DFT results

Eu3 S9 Sb4 in Pnma; RPBE (remark: it relaxed far from the starting structure); spin moment of Eu 6.77 μB